We ran rev-vdW-DF2 on subsurface interstitial S under the Pd(111) surface (1.7 S atoms/nm², most stable site up to 2.15 Å deep) (remark: a host atom moved far off its site) and found that its Δz of S from the topmost clean-surface atoms (positive outward) is -0.37 Å, its distance between S and the closest Pd atom is 2.16 Å and its Bader charge of the sulfur atom is -0.06 e.
We ran rev-vdW-DF2 on substitutional S at the Si site 5.4 Å below the Sc-terminated ScSi(010) surface (axes c < a < b) (remark: run without spin, though it may be magnetic) and found that its Δz of S from the topmost clean-surface atoms (positive outward) is -5.07 Å, its shift of S from its lattice site is 0.32 Å, its distance between S and the closest Sc atom is 2.54 Å, its distance between S and the closest Si atom is 2.79 Å, its Bader charge of the sulfur atom is -1.43 e and its largest shift in a host atom's position is 0.13 Å.